Calculated properties

Task: estimate the DFT-HSE06 result for sodium chromium oxide (C2/m).
Answer: calculated bandgap 4.5 eV

Task: estimate the GLLB-SC result for ordered ZnSe0.5Te0.5 (P3m1) ((10-10) in-plane biaxial strain of +2%).
Answer: harmonic mean of the directional hole effective masses 0.226 mₑ

Q: What does PBE+U give for CdNiCl4 (I-4)?
A: The net magnetization is 0.3 μ_B/atom.

Task: estimate the rev-vdW-DF2 result for MnPTe3 (C2).
Answer: largest atomic spin magnetic moment 2.485 μ_B

Task: estimate the HSE06@PBE result for CsTlBrF2 (Imm2).
Answer: calculated bandgap 3.3 eV

Task: estimate the DFT-PBE result for the Ru-Co compound RuCo5 (P2/m).
Answer: calculated bandgap 0.0 eV

Q: What does SevenNet-l3i5 (machine-learned potential) give for ordered GaAs0.5Sb0.5 (P3m1)?
A: The G_VRH is 22.23 GPa, the E_VRH is 57.14 GPa, the elastic modulus C11 is 74.06 GPa, the elastic modulus C12 is 29.33 GPa, the elastic modulus C13 is 26.90 GPa and the elastic modulus C33 is 85.05 GPa.

Task: estimate the MACE-MPA-0 (machine-learned potential) result for Ba2ZrPbO6 (P4/mmm).
Answer: G_VRH 67.09 GPa, E_VRH 170.6 GPa, elastic modulus C11 213.8 GPa, elastic modulus C12 89.26 GPa, elastic modulus C13 70.42 GPa and elastic modulus C33 232.7 GPa

In experiments on Au (Fm-3m), the shear modulus is 28 GPa (hard). In experiments on Au (fcc, Fm-3m), the Young's modulus is 78 GPa and the Poisson's ratio is 0.44.
Q: What does DFT-PBE give for Au (Im-3m)?
A: The DOS near EF (about ±0.2 eV) is 0.292 states/eV per atom, the average vF is 13.73 10⁵ m/s, the E − E_fcc is 20.61 meV/atom, the G_VRH is 22.79 GPa, the E_VRH is 64.98 GPa and the Poisson's ratio from the Hill-averaged bulk and shear moduli is 0.425.

Q: What does HSE06@PBE give for indium aluminum oxide (InAlO3) (R32) ((0001) in-plane biaxial strain of -1.5%)?
A: The calculated minimum vertical band gap is 4.709 eV.

Task: estimate the rev-vdW-DF2 result for C (Fmmm).
Answer: d_max from C to its first coordination shell 1.424 Å

Q: What does PET-OMat-S (machine-learned potential) give for Al2PBr (R-3m) (at 1 GPa)?
A: The volume per atom is 21 Å³/atom.